DFT results

| compound | system | method | remark | permeation barrier (highest point on the lowest-barrier path through the glass, relative to the free gas) [eV] | percolation barrier for diffusion through the glass, measured from the deepest site [eV] |
|---|---|---|---|---|---|
| P-doped amorphous SiO2 (PSG) with eight Si atoms for every P atom (simulation cell Si$_{32}$P$_{4}$O$_{74}$) | one Kr atom, at one cell's bottleneck, in a ring of 9 Si, 1 P and 10 O atoms, centred 2.29 Å from the nearest atom of the undisturbed glass, closest contact Kr to O 2.78 Å | r2SCAN on r2SCAN+rVV10 geometries | not checked against measurements; the glass is a bond-switching model | 1.82 | 1.52 |